Simulation summary

Q: What does PET-MAD-S 1.6 (machine-learned potential) give for W4O6I5Br3 (P1) (remark: doubtful: it includes the strain energy of another functional's geometry)?
A: The ΔH$_{mix}$ relative to W$_2$O$_3$I$_4$ (C2/m) and W$_2$O$_3$Br$_4$ (C2/m) is -0.712 meV atom⁻¹.